## grumiplucite (Bi2HgS4)
r²SCAN+rVV10 results
heat of formation: -0.41 eV per atom

## Nb3Fe8Zn (P3m1, #156)
GGA-PBEsol results
incompressibility: 220 GPa

## LaTi3O6 (P-1, #2)
r²SCAN+U results
calculated energy gap: 0.43 eV

## Ba3MgMn6Cu2As6Te2 (Imm2, #44)
HSE results
calculated minimum direct band gap: 0.53 eV
calculated band gap in the presence of spin-orbit coupling: 0.53 eV

## MgVO2 (R-3m), elements: metals
r²SCAN results
energy cost of the most favourable interchange of two atoms of different species: 0.32 eV

## Re2RuZn2P3 (P2/m, #10)
r²SCAN+rVV10 results
crystal density: 10.34 g cm⁻³
energy above the lowest-energy combination of other phases: 93 meV/atom
cohesion energy: 4.89 eV per atom
density of states at the Fermi level: 0.37 per eV per atom

## AgGeSiTe4 (P2/c, #13)
r²SCAN+rVV10 results
average volume per atom: 31.7 Å³/atom

## CaBi2SnO8 (P2)
r²SCAN results
heat of formation: -1.54 eV per atom

## CrCoIrPdPtZn3 (P4mm, #99)
r²SCAN results
highest magnetic moment on any atom: 1.84 μ_B
volume magnetization μ0M: 0.36 T
magnitude of the spin polarisation P at the Fermi energy: 8 %
ferromagnetic stabilization energy relative to the lowest competing magnetic order: 4 meV per magnetic atom

## Ga2VO4 (Imma)
r²SCAN+U results
crystal density: 5.78 g cm⁻³
energy above the lowest-energy combination of other phases: 49 meV/atom
density of states at the Fermi level: 0.04 per eV per atom

## (110)-oriented kesterite Cu2MgSnS4 surface
r²SCAN+rVV10 results
surface energy per unit area: 0.99 J m⁻²

## Cu2RuO3 (P21/m, #11)
r²SCAN results
heat of formation: -0.78 eV per atom

## GaTiSbO6 (P321, #150)
r²SCAN+rVV10 results
heat of formation: -2.35 eV per atom

## HfFeAlH (C2/m, #12)
r²SCAN results
highest magnetic moment on any atom: 1.90 μ_B
volume magnetization μ0M: 0.00 T
magnitude of the spin polarisation P at the Fermi energy: 0.00 %
ferromagnetic stabilization energy relative to the lowest competing magnetic order: -9 meV per magnetic atom

## GeSiS (C2/c, #15)
r²SCAN+rVV10 results
crystal density: 3.29 g cm⁻³
energy above the lowest-energy combination of other phases: 55 meV/atom
cohesion energy: 4.31 eV per atom

## Ta6GeBi (P-1, #2)
r²SCAN results
average volume per atom: 19.5 Å³/atom